Computed values

With PBEsol ΔSCF on r²SCAN+rVV10 geometries, we obtain for a surface Hf atom (bonded to 6 O, and to Cl of the adsorbate; 3.1 Å below the adsorbate-free surface's top heavy atom) beside the adsorbed product of the step O-H* + ZrCl4 → O-ZrCl3* + HCl on non-crystalline HfO2 carrying 6.7 OH per nm² of surface (0.84 nm⁻² coverage) (remark: its lab check passed, but had no case like this; one small patch, and a learned potential made the glass; its calibration, in a metal, may not carry over; the product may have lower forms; less sure for a transition metal in a compound) an E_B(Hf 4f7/2) (adsorbate-free surface E_vac = 0, calibrated to one experimental line) of 20.66 eV.